DFT results

non-crystalline SiC hydrogenated to 42 at.% H (cell formula Si40C44H60), reaction Si-Si + CH3OH → Si-OCH3 + H-Si of one molecule with one Si-Si bond, final state, representative 2.38 Å Si–Si bond, attacked Si with 3 C + 1 Si neighbours, leaving Si with 3 C + 1 Si neighbours at 97°, 109°, 115° to the bond; r2SCAN+rVV10 (remark: the glass is a bond-switching model; other bonds change too); q_Bader(attacked Si): 2.84 e; Bader charge on the leaving Si atom: 2.72 e; net atomic charge of the molecule's O from Bader analysis: -1.37 e; transferred-H Bader charge: -0.75 e
CuAu-I ordered In0.5Ga0.5As (P-4m2, no. 115), zinc-tellurium pair (Zn_Ga–Te_As), In and Ga in alternate (001) planes (the real alloy is mostly random), charge 0, atom: Zn with 3 As at 2.43 to 2.44 Å and 1 Te at 2.74 Å, part of the defect; PBEsol ΔSCF on r2SCAN geometries (remark: such values missed their lab check, which had only other elements; one k-point can split like atoms by about 0.3 eV); Zn 2p XPS chemical shift vs. Zn on the Ga site (q = -1): 0.39 eV
CMo2 (Pbcn, no. 60), manganese diffusion by exchange with a vacancy, substituting for Mo, with an Mo vacancy partner, cell setting a < c < b; r²SCAN (remark: not checked against measurements); vacancy–solute binding energy, positive for attraction: 0.16 eV
amorphous InGaZnO4 with 6.9 OH per nm², band of the Al-O stretch of O bonded to Al and two Zn (one mode per cell) at the reacting site after the step O-AlCl2* + H2O → O-AlCl(OH)* + HCl (earlier: AlCl3 monomer binds at O-H and loses Cl as HCl), 1.2 nm² cell; r2SCAN+rVV10 (remark: such values missed their lab check in r2SCAN+rVV10; one small patch, and a learned potential made the glass; noisy force constants; the product may have lower forms); harmonic wavenumber: 829 cm-1; vibrational wavenumber in the harmonic approximation with hydrogen exchanged for deuterium: 823 cm-1
Sr-doped polar orthorhombic (Pca2_1) HfO2 with Sr on 3.12% of cation sites, compensating vacancies on 1.56% and uncompensated vacancies on 1.56% of the O sites, zero external stress, one Hf31SrO62 SQS supercell, one domain, index 1 for the long axis and 3 for the polar axis, pointing along P relative to fluorite; r²SCAN (remark: not checked against measurements); e33: -1.32 C m⁻²; e31: -1.59 C m⁻²; e32: -1.44 C m⁻²; e15: -0.26 C m⁻²; e24: 0.58 C m⁻²
splitting of surface-bound AlH(CH3)2 into surface-bound Al(CH3)2 and H on the Al/Sc-terminated (111) face of Al3Sc already carrying 5.2 adsorbed iodine atoms per square nanometer, A = 1.16 nm²; harmonic transition-state theory on rev-vdW-DF2 (remark: this method missed its lab check on clean surfaces' barriers; the layer rearranges into a higher form than its reference, and a lower one may exist); common logarithm of the rate constant of the back reaction in s⁻¹ per site, at 300 °C and unit coverages: 9.9
near-interface V_P at the HfO2/InP(001) interface, In-terminated, 4.9 Å into the InP from interface 2, the lower cation-terminated (001) face of InP against HfO2, at a site bonded to 4 In; HSE (remark: one site in one model; this method missed its lab check); isotropic 115In hyperfine parameter at the most spin-polarized atom in charge state 0: 1179.1 MHz
amorphous In-Ga-Zn oxide (In:Ga:Zn = 2:3:1), Ga atom (bonded to 5 O at 1.85 to 2.32 Å), defect-free, quenched sample 4; r²SCAN (remark: such values missed their lab check; a learned potential made the glass); ⁷¹Ga quadrupolar coupling constant C_Q: 21.2 MHz; electric-field-gradient (EFG) asymmetry η: 0.18
V_Ga close to the coherent Al0.5Ga0.5N/GaN(0001) heterointerface, Al0.5Ga0.5N strained to GaN, depth 4.2 Å in GaN, interface 2 = N-polar (000-1) GaN meeting Al0.5Ga0.5N, 4 N nearest neighbours; HSE (remark: one site in one model; the defect moves or rebonds away from this site; this method missed its lab check); (+3/0) charge transition level above the VBM of Al0.5Ga0.5N: 1.12 eV; E_CBM(Al0.5Ga0.5N) − ε(+3/0): 3.03 eV
NV (P-6m2, no. 187), niobium diffusion by exchange with a vacancy, on the V sublattice, in a pair with one V vacancy; optB86b-vdW on r2SCAN geometries (remark: the same calculation in r2SCAN missed its lab check); extrinsic diffusion activation energy (fixed vacancy concentration): 2.38 eV
amorphous Ga-Zn mixed oxide with a molar Ga-to-Zn ratio of 1:1, Ga atom (bonded to 4 O; 3.66 Å from the defect) at an O vacancy (charge +2; the missing O was bonded to 2 Ga and 1 Zn; nearest metals Zn at 2.1 Å, Ga at 2.1 Å, Ga at 2.5 Å, Ga at 3.1 Å and Ga at 3.7 Å); r²SCAN (remark: not checked against measurements; a learned potential made the glass; includes a lasting rearrangement of the glass; without the cell's charged background, about 0.2 eV higher per unit of positive charge; with the core hole its sign may differ); initial-state ΔBE(Ga 1s) vs. the Ga mean in the defect-free film: -0.03 eV; initial-state gallium 1s core-electron binding energy minus that of the same atom without the defect: 0.02 eV
W (Pm-3n, no. 223), A15-type, [111] tensile loading, transverse and shear stresses relaxed; r²SCAN; ρv² of the slowest elastic wave at 15% elongation: 48.4 GPa
alpha-quartz O2Si, cadmium substitutional on silicon (Cd_Si), charge +2, spin 2, about C2 symmetry, nucleus: O with 2 Si at 1.59 to 1.64 Å, 2.48 Å from the atom with the most spin, mean of 2 alike; HSE (remark: a lower, rearranged state exists; the ground state is unsure); isotropic ¹⁷O HFCC: -0.56 MHz; axial component of the ¹⁷O hyperfine tensor, (A∥ − A_iso)/2: -3.08 MHz; electric quadrupole interaction constant eQV_zz/h of O-17: -4.95 MHz; EFG asymmetry (Vxx − Vyy)/Vzz: 0.42; local spin population from Voronoi analysis: 0.065 electrons; site-projected net spin of s character (PAW sphere): 0.001 electrons
hydroxylated monoclinic HfO2 (-111) facet with 2.3 terminal OH and 2.3 μ-OH groups per nm², adsorbed product of the step Ni(CO)4 → Ni(CO)3* + CO, θ = 0.76 nm⁻²; r2SCAN on r2SCAN+rVV10 geometries (remark: the product may have lower forms); vacuum level (VL) shift due to the adsorbate, referenced to the adsorbate-free surface: 0.30 eV
Sb on W's site in amorphous W4N, mean over sites; r²SCAN (remark: not checked against measurements; a learned potential made the glass); energy of substitution with Sb and W chemical potentials taken from the bulk elements: 1.18 eV
atomic H adsorbed on Ru(0001) precovered with 1.3 hfac per nm², 1.59 nm² cell, hfac: hexafluoroacetylacetonate; RPBE//rev-vdW-DF2 (remark: the same calculation in rev-vdW-DF2 missed its lab check on clean surfaces); formation energy with H2(g) as the reference state: -0.46 eV